{"formula": "Na2AlUS5", "sg": "Cmc2_1", "xc": "r²SCAN", "formation energy [eV/atom]": -1.43}
{"formula": "Y8P4Se3", "sg": "C2/m", "xc": "r²SCAN", "permittivity at 633 nm (ε1)": 0.95, "permittivity at 633 nm (ε2)": 3.9}